We ran PBEsol on HSE06 bands+SOC on InAl2N3 (No. 164) and found that its μn (directional avg., T = 300 K) is 466.4 cm² V⁻¹ s⁻¹, its basal-plane component of the electron mobility tensor at 300 K is 446.7 cm² V⁻¹ s⁻¹, its electron mobility (∥ c, 300 K) is 505.7 cm² V⁻¹ s⁻¹, its electron mobility along the stress direction at 300 K is 446.7 cm² V⁻¹ s⁻¹, its mean transverse electron mobility (⊥ to the loading axis, 300 K) is 476.2 cm² V⁻¹ s⁻¹ and its directionally averaged hole mobility at 300 K is 47.03 cm² V⁻¹ s⁻¹.
When LaNi2Sn (R-3m) is calculated with optB88-vdW, the DOS within ~0.2 eV of EF is 0.814 states/eV per atom and the Fermi velocity averaged over the Fermi surface is 3.712 10⁵ m/s.
We ran HSE06 on TiCu5 (No. 65) and found that its θD^el is 347.0 K.
We ran WC on MgTaPt6 (No. 65) and found that its DOS within ~0.4 eV of EF is 0.854 states/eV per atom.
We ran PBEsol on Zn2PN3 (No. 36) ((010) in-plane biaxial strain of +2%) (remark: without LO-TO splitting) and found that its highest phonon wavenumber at q = 0 (without LO–TO splitting) is 945 cm-1.
We ran r²SCAN+D3(BJ) on HfV2S3Se3 (No. 156) and found that its magnetic moment per atom is 0.23 Bohr magnetons per atom.
We ran HSE06 on CsKPdICl3 (No. 6) and found that its maximum zone-centre phonon frequency ω_max of the modelled cell is 319.9 cm-1 and its mixing energy relative to CsKPdCl4 and CsKPdI4 in the Pmmm structure is 4.923 meV atom⁻¹.
When full-Heusler TiCo2Sn is calculated with PBEsol+SOC, the calculated electronic band gap is 0.00 eV.
When TiO (P-62m) (-2.4% biaxial strain in the (10-10) plane, other dimensions held) is calculated with PBEsol, the lowest zone-centre optic mode frequency (negative when imaginary) is 262.6 cm-1.
We ran r2SCAN on AlPOTe3 (No. 1) (remark: doubtful) and found that its hole eff. mass (directional harmonic avg.) is 1.165 m₀.
We ran PBEsol on Ca2Co3Au (No. 166) ((10-10) in-plane biaxial strain of -2%) and found that its magnetic moment per atom is 0.58 Bohr magnetons per atom.
We ran PBEsol on MgGaTlSe2Te2 (C2) and found that its bulk modulus B is 29 GPa.
When 2H-vanadium ditelluride is calculated with r²SCAN+D3(BJ)+SOC, the magnetic moment per atom is 0.34 Bohr magnetons per atom.
When Fr2Ga2P2O (No. 12) is calculated with r2SCAN, the hole eff. mass (directional harmonic avg.) is 1.847 m₀.
When Zn6SeS5 (P31m) is calculated with PET-MAD-S 1.6 (machine-learned potential), the mixing energy relative to ZnS and ZnSe in the P63mc structure is 4.300 meV atom⁻¹.
We ran PBEsol on Rh3Cu6InSn2 (No. 12) and found that its DOS within ~0.4 eV of EF is 0.366 states/eV per atom.
When TiAu2 (No. 139) ((100) in-plane biaxial strain of -1.2%) is calculated with MACE-MPA-0 (machine-learned potential) (remark: without LO-TO splitting), the highest phonon wavenumber at q = 0 (without LO–TO splitting) is 205 cm-1.
When NaPtPS4 (No. 140) is calculated with r²SCAN+D3(BJ)-ATM, the electron band mass is 0.51 m₀.
We ran HSE06+D3(BJ) on Cu2ZrCl6 (No. 146) and found that its lowest zone-centre optic mode frequency (negative when imaginary) is 54.39 cm-1.
When WRu2Si (No. 123) is calculated with PBEsol, the ρ × λ (directional average) is 8.235 10⁻¹⁶ Ω m², the basal-plane ρλ is 6.642 10⁻¹⁶ Ω m², the (ρλ)_c is 15.84 10⁻¹⁶ Ω m², the polycrystalline Poisson's ratio ν (Hill average) is 0.289, the polycrystalline longitudinal elastic wave velocity vl is 6.332 km s⁻¹ and the isotropic aggregate VS is 3.450 km s⁻¹.
We ran r2SCAN on TiSnPtS6 (No. 156) (in the TiSnPtSe6 lattice) and found that its calculated electronic band gap is 0.49 eV.
When Ca3NSb (No. 194) is calculated with WC (remark: doubtful: it includes the strain energy of another functional's geometry), the formation energy is -1.13 eV per atom.
When W2RhAg (I4/mmm) is calculated with HSE06, the DOS within ~0.2 eV of EF is 0.644 states/eV per atom and the Fermi velocity averaged over the Fermi surface is 4.410 10⁵ m/s.
We ran PBEsol on copper indium diselenide (CuInSe2) (No. 115) ((001) in-plane biaxial strain of +3%) and found that its lowest zone-centre optic mode frequency (negative when imaginary) is 50.04 cm-1, its isotropic average of the lattice thermal conductivity tensor at 300 K is 7.565 W/(m·K), its lattice contribution to the thermal conductivity normal to the c axis at 300 K is 8.178 W/(m·K), its lattice thermal conductivity κL along c at 300 K is 6.341 W/(m·K) and its κl,avg (300 K, no isotope scattering) is 7.625 W/(m·K). In experiments on unstrained CuInSe2 (I-42d), the thermal conductivity is 3.7 W/(m K) (298 K). In experiments on unstrained CuInSe2 (chalcopyrite, I-42d), the thermal conductivity is 0.086 W/(cm K) and the thermal conductivity is 0.09 W/(cm K).
We ran PBEsol on BaSr3Mg2As4 (No. 8) and found that its volume per atom is 29.0 Å³ per atom.
When SnPtS2Se2 (No. 164) ((0001) in-plane biaxial strain of +1%) is calculated with r²SCAN+D3(BJ), the a-axis lattice constant is 3.723 Å, the unit cell dimension c is 11.29 Å, the mass density is 6.566 g/cm3, the avg. NN distance rNN is 2.550 Å, the shortest center-to-vertex distance in the Pt coordination polyhedron is 2.512 Å and the longest Pt bond length in the first coordination shell is 2.512 Å.
We ran LDA on HfPtPd2 (No. 123) and found that its DOS within ~0.2 eV of EF is 0.181 states/eV per atom and its Fermi velocity averaged over the Fermi surface is 3.467 10⁵ m/s.
When CsZnInF6 (No. 149) is calculated with SevenNet-l3i5 (machine-learned potential), the formation energy is -2.61 eV per atom.
When LaScS2 (No. 160) (in the LaYS2 lattice) is calculated with LDA (VWN), the calculated electronic band gap is 0.00 eV.
We ran PBEsol on In2AlNSb2 (No. 119) and found that its lowest zone-centre optic mode frequency (negative when imaginary) is 30.54 cm-1.
We ran LAK on TiIrPtCo (No. 47) (remark: doubtful: it includes the strain energy of another functional's geometry) and found that its formation energy is -0.58 eV per atom.
When AgCuAl2Se4 (No. 121) is calculated with AM05+U, the volume per atom is 22.8 Å³ per atom.